DFT results

Q: What does DFT (r2SCAN) give for YRuIr$_{2}$B (#123)?
A: The permittivity at 633 nm (ε1) is 14 and the permittivity at 633 nm (ε2) is 15.